Computed values

Within DFT-PBEsol, MgAg2SnTe4 [I-4, tetragonal] (+2.4% [100] uniaxial strain) is found to have a softest optical mode frequency at q = 0 (negative if unstable) of 27.65 cm^-1.

BaCu2GeSe4 [I222, orthorhombic] was studied in DFT-PBEsol, where its softest optical mode frequency at q = 0 (negative if unstable) equals -37.43 cm^-1.

Within DFT-PBEsol, InSb2Te [P-1, triclinic] (biaxially strained by -1.5% in the (010) plane) is found to have a softest optical mode frequency at q = 0 (negative if unstable) of 35.73 cm^-1.

Within DFT-PBEsol, NaAlSiSe4 [I-4, tetragonal] (lattice parameters set to AgAlSiSe4 values) is found to have a softest optical mode frequency at q = 0 (negative if unstable) of 54.26 cm^-1.